First-principles data

crystal	symmetry	system	theory	result
Ti3NbSi2	Fmm2	-	DFT-PBEsol	volume 15.3 Å3/atom
AlNi₄Y₂Si₃	P-4m2	(001)-plane biaxial strain: +1.6%	DFT (r2SCAN)	ΔE vs. the undeformed cell 4.378 meV per atom; mean in-plane stress (negative in compression) 3.035 GPa